Calculated properties

compound, case, theory, remark, isotropic ¹⁷⁷Hf hyperfine coupling a [MHz], axial ¹⁷⁷Hf hyperfine coupling b (A∥ = a + 2b) [MHz]
baddeleyite-type hafnium dioxide, "F–Nb defect pair (F_O–Nb_Hf), charge +1, spin 1/2, on the O site with 3 Hf at a mean 2.08 Å, about C1 symmetry, nucleus: Hf with 7 O at 2.04 to 2.28 Å, 3.47 Å from the atom with the most spin", DD-PBE0 on HSE06 geometries, hardly checked against measurements for such a metal; the isotropic part lacks core polarization, 7.88, 0.34